{"compound": "BST 50/50 (BaSrTi2O6)", "space_group": "I4mm", "method": "r²SCAN", "remark": "doubtful: the cell and its end members may not have kept one structure", "energy of mixing from BaTiO3 and SrTiO3 in the P4mm structure [meV/atom]": 9.020}